baddeleyite (zirconium(IV) oxide), Cl_{O}–Ge_{Zr}, charge +1, on the O site with 3 Zr at 2.05 to 2.16 Å, atom: Cl with 1 Ge at 2.32 Å, 2 Zr at 2.50 to 2.53 Å and 8 O at 2.70 to 2.99 Å, part of the defect | PBEsol ΔSCF on r2SCAN geometries (remark: such values missed their lab check, which had only other elements) | Cl 2p core-level binding energy shift relative to substitutional Cl on the O site in charge state +1: -0.10 eV